First-principles data

crystal & symmetry & case & method & remark & result \\
\hline
CoNiSi4 & R-3m, #166 & -0.8% biaxial strain in the (0001) plane & LDA & - & D(E) averaged from about 0.4 eV below to about 0.4 eV above EF 0.198 states/eV per atom \\
ZrRu6Si6 & P6/mmm, #191 & - & r2SCAN & - & D(E) averaged from about 0.4 eV below to about 0.4 eV above EF 0.708 states/eV per atom; spin polarisation in the vicinity of the Fermi level -8.32 %; maximum site-projected spin moment 0.336 Bohr magnetons \\
Ru3NiRh2Al6 & Cmmm, #65 & - & LDA & - & D(E) averaged from about 0.4 eV below to about 0.4 eV above EF 0.432 states/eV per atom \\
In3Al3N2As4 & P3m1 & at 1.5 GPa & optB88-vdW & - & D(E) averaged from about 0.4 eV below to about 0.4 eV above EF 0.110 states/eV per atom \\
TaHfW2N4 & Cm, #8 & - & PBEsol & - & D(E) averaged from about 0.4 eV below to about 0.4 eV above EF 0.263 states/eV per atom; relative energy taking the Pmm2 atomic ordering with 44% unlike-species pairs as zero -3.339 meV atom⁻¹ \\
W6AlSiC4 & P-6m2, #187 & +1% uniaxial strain along [1-100] & r2SCAN & - & D(E) averaged from about 0.4 eV below to about 0.4 eV above EF 0.579 states/eV per atom \\
WMoO4 & P21/c & - & LDA & doubtful & D(E) averaged from about 0.4 eV below to about 0.4 eV above EF 0.351 states/eV per atom \\
TiVO4 & Pnc2 & - & r2SCAN & - & D(E) averaged from about 0.4 eV below to about 0.4 eV above EF 0.256 states/eV per atom; spin polarisation in the vicinity of the Fermi level 99.72 %; maximum site-projected spin moment 1.021 Bohr magnetons \\